tetragonal Cr₅As₄ [I4/m]
functional: DFT-r2SCAN
Cr 3d orbital occupancy per atom: 5.0
EF-referenced center of mass of the occupied Cr 3d partial DOS: -2.16 eV
As 4s orbital occupancy per atom: 1.6
EF-referenced center of mass of the occupied As 4s partial DOS: -11.13 eV
As 4p orbital occupancy per atom: 3.7
EF-referenced center of mass of the occupied As 4p partial DOS: -3.27 eV

NiRhAu2 [P4mm]
functional: DFT-r2SCAN
theoretical band gap including spin-orbit coupling: 0.00 eV

BaSr3Pd [Pm-3m]
functional: DFT-r2SCAN
reflectivity (450 nm): 43 %
reflectivity (550 nm): 62 %
reflectivity (633 nm): 53 %
reflectivity (650 nm): 53 %

YCuOSe [P4/nmm]
functional: DFT-r2SCAN
principal component of the electric field gradient at the yttrium site: 7.48 ×10²¹ V/m²
electric field gradient asymmetry η at the yttrium nucleus: 0.00
principal component of the electric field gradient at the copper site: -0.59 ×10²¹ V/m²
electric field gradient asymmetry η at the copper nucleus: 0.00
magnitude of CQ(Cu): 3.12 MHz
highest-frequency Cu NQR line: 1.56 MHz

trigonal Y₂SiI₂ [P-3m1]
functional: r2SCAN+rVV10
Y 4d orbital occupancy per atom: 1.9
band center ε_4d − E_VBM of occupied Y states: -2.38 eV
Si 3p orbital occupancy per atom: 3.4
band center ε_3p − E_VBM of occupied Si states: -1.14 eV
I 5p orbital occupancy per atom: 5.3
band center ε_5p − E_VBM of occupied I states: -3.46 eV

monoclinic Sr₃SbP [P2₁/c]
functional: r2SCAN+rVV10 shifted to the HSE06 gap
long-wavelength limit of the optical refractive index n∞: 2.86
ε_inf: 8.19
index of refraction at 589 nm: 3.86
long-wavelength birefringence: 0.071
Δn at 589 nm: 0.424
E_onset (direct absorption, α = 1/μm): 1.55 eV

rhombohedral VNiIr₂ [R-3m]
functional: DFT-r2SCAN
Js: 0.049 T
degree of spin polarisation at the Fermi energy: -15 %

LiRaRhF6 [P312]
functional: DFT-HSE06
theoretical direct band gap: 4.60 eV
theoretical band gap including spin-orbit coupling: 4.46 eV
theoretical smallest direct gap including spin–orbit coupling (SOC): 4.47 eV

triclinic TlPdTc₂O₈ [P-1]
functional: DFT-r2SCAN
spacing between the uppermost valence band and the next one of like spin: 0.71 eV

BaIn4Ga3 [P4/mmm]
functional: DFT-r2SCAN
ε2 at 3 eV excluding the intraband (Drude) term: 17
ε2 at 5 eV excluding the intraband (Drude) term: 3.3

monoclinic NiMnIn₂O₆ [P2₁/c]
functional: r2SCAN+U shifted to the HSE06 gap
E_onset (direct absorption, α = 1/μm): 3.02 eV
theoretical energy difference ΔE (absorption onset minus band gap): 0.28 eV
E_onset (direct absorption, α = 10/μm): 3.23 eV
direct-transition absorption coefficient α(589 nm): 0.00 per μm
limiting efficiency of a 0.5-micrometre-thick solar cell based on the direct absorption spectrum: 4.3 %

tetragonal LaPdAuGe₂ [P4/nmm]
functional: DFT-r2SCAN
cell volume per atom: 20 Å³ per atom

orthorhombic La₁₂Ga₅Sn [Immm]
functional: DFT-r2SCAN
plasma energy: 1.23 eV
√⟨v_F²⟩: 1.50 ×10⁵ m/s
ρ0λ product: 53.3 ×10⁻¹⁶ Ω m²
ħω_p,min: 1.06 eV
highest plasma frequency ωp in any direction: 1.44 eV
electrical resistivity times electron mean free path (ρ·λ) for transport along the best axis: 41.3 ×10⁻¹⁶ Ω m²

orthorhombic Ca₆Ag₂Al [Fmmm]
functional: DFT-r2SCAN
ε2 at 3 eV excluding the intraband (Drude) term: 3.4
ε2 at 5 eV excluding the intraband (Drude) term: 3.1

monoclinic Rb₅ErMo₄O₁₆ [P2/c]
functional: r2SCAN shifted to the HSE06 gap
principal index of refraction at λ = 589 nm with vibration direction 51° from c: 1.84
n(589 nm) at 28° from the a axis: 1.85
index of refraction along b at a wavelength of 589 nm: 1.86

triclinic Tl₂SbCl₃F₂ [P-1]
functional: r2SCAN+rVV10
theoretical smallest direct gap including spin–orbit coupling (SOC): 2.82 eV

Ta2MnFe [Fm-3m]
functional: DFT-r2SCAN
heat of formation: -0.1 eV per atom

orthorhombic Ca₄AgAl₃ [Pmm2]
functional: DFT-r2SCAN
average Bader volume of Ca: 16.7 Å^3
average Bader volume of Ag: 41.0 Å^3
average Bader volume of Al: 37.9 Å^3

monoclinic LiCrSi₂O₆ [C2/c]
functional: r2SCAN+U
average Bader charge of Li: 0.92 e
average Bader charge of Cr: 1.94 e
average Bader charge of Si: 3.34 e
average Bader charge of O: -1.59 e

tetragonal SrAm₂Ti₂O₇ [I4/mmm]
functional: r2SCAN+U
principal component of the electric field gradient at the strontium site: 1.68 ×10²¹ V/m²
electric field gradient asymmetry η at the strontium nucleus: 0.01
magnitude of CQ(Sr): 12.4 MHz
highest-frequency Sr NQR line: 2.06 MHz
principal component of the electric field gradient at the titanium site: 0.53 ×10²¹ V/m²
electric field gradient asymmetry η at the titanium nucleus: 0.13

hexagonal V₄C₃As [P6₃/mmc]
functional: DFT-r2SCAN
cell volume per atom: 10 Å³ per atom

Y3BiTe [Pnma]
functional: r2SCAN+rVV10
average Bader volume of Y: 21.0 Å^3
average Bader volume of Bi: 43.0 Å^3
average Bader volume of Te: 42.0 Å^3

orthorhombic Ru₃PdGa₄ [Pmmm]
functional: DFT-r2SCAN
electronic density of states at the Fermi level N(EF): 0.31 per eV per atom

trigonal K₃ZnNp₂O₉ [P-3m1]
functional: DFT-HSE06
theoretical direct band gap: 2.12 eV